Calculated properties

## chalcopyrite ZnGeP2
DFT-HSE06 results
complexity factor of the holes in HSE06: 1.3
hole mass in HSE06, in the lightest direction: 0.38 mₑ
hole mass in HSE06, in the heaviest direction: 0.44 mₑ
least vertical distance from the holes' band to the next, near its edge, in HSE06: 0.02 eV
assured complexity factor of the holes in HSE06: 1.3
assured density-of-states mass of the holes in HSE06: 0.49 mₑ

## CaZnO2 (Pnma, orthorhombic)
DFT-r2SCAN results
density: 4.80 g/cm³
energy above competing phases: 34 meV/atom
cohesive energy: 4.70 eV/atom

## Ti4TaN4 (I4/m), interstitial He
DFT-r2SCAN results
change of the cell's net moment with one He atom added: 0.00 μB

## Co21Sn2B6 (Fm-3m)
DFT-r2SCAN results
remark: with most of the surface rearranged
elongation of the equilibrium shape: 1
flatness of the equilibrium shape: 1
share of the equilibrium shape on its main form of face: 51 %
mean surface energy of the equilibrium shape: 2.15 J/m²
formation energy of a 5 nm particle: 0.091 eV per atom
sphericity of the equilibrium shape: 0.95

## ScZr3CON2 (P4/mmm, tetragonal), (1 0 0) surface plane, slab: large
RPBE results
adsorption energy of H by RPBE: -0.36 eV
adsorption energy of N by RPBE: -0.72 eV
adsorption energy of H less that of N by RPBE: 0.359 eV

## Pd4In3 (R-3, rhombohedral)
DFT-r2SCAN results
volume: 17.1 Å³/atom

## CuInSnSe4 (I-4, tetragonal)
the study of doping limits (r2SCAN+rVV10, against HSE06's band edges) results
n-type doping limit below the conduction-band bottom: 0.26 eV
p-type doping limit above the valence-band top: 0.32 eV
lower doping limit: 0.26 eV

## Sr2Ni2Si (R-3m, rhombohedral)
r2SCAN+rVV10 results
formation energy: -0.37 eV/atom

## Zr6O2N (Pnnm, orthorhombic), S_i defect
DFT-r2SCAN results
change of the cell's net moment with one S atom added: 0.00 μB

## BaPdZn (P6_3/mmc, hexagonal), (0001) surface plane
DFT-r2SCAN results
surface energy: 0.75 J/m2

## MnP-type PtGe (Pnma), (010) surface
DFT-r2SCAN results
remark: on (010), next to Pt
barrier to splitting gaseous CH4 in r2SCAN: 1.453 eV
barrier to splitting adsorbed CH4 in r2SCAN: 1.51 eV
transition-state energy for splitting CH4 in r2SCAN: 1.45 eV
energy of CH4's fragments side by side in r2SCAN: 1.12 eV

## Ca5Ni9P7 (P-6), (10-10) surface
DFT-r2SCAN results
adsorption energy of F by r2SCAN: -2.791 eV

## Sn2GeO6 (P4_2/mnm, tetragonal)
DFT-r2SCAN results
computed band gap: 1.82 eV

## Cu2MgSiTeSe3 (Pmn21)
DFT-HSE06 results
computed least direct gap: 1.79 eV
computed band gap with spin-orbit coupling: 1.73 eV
density: 4.78 g/cm³
energy above competing phases: 28 meV/atom

## CsCuS4 (P212121)
r2SCAN+rVV10 results
formation energy: -0.55 eV/atom

## Ba9Zn4N (I4/m, tetragonal)
r2SCAN+rVV10 results
shear modulus: 8 GPa
Young's modulus: 21 GPa